First-principles data

Calculations on a Ba_Y center in YNbNi2Sn2 in R3m (substitution level 1/4) with r²SCAN yield a cell parameter a of 4.329 Å, a length of lattice vector c of 22.50 Å, an average distance from the impurity site to the 10 nearest atoms of 3.141 Å and a relative variation of the volume per atom of 4.136 %.
With HSE12, we obtain for CrSCl in Pmmn a calculated electronic band gap of 2.4 eV.
With r²SCAN, we obtain for a neutral S interstitial in HgZn2SSe2 in I-4m2 (30-atom cell) a largest host-atom relaxation distance of 1.039 Å.
Calculations on a (110)-oriented surface of InNiSb in F-43m (4.4 Å thin film) with SG4 (remark: doubtful: it includes the strain energy of another functional's geometry) yield a surface energy γ of 0.9 J/m2.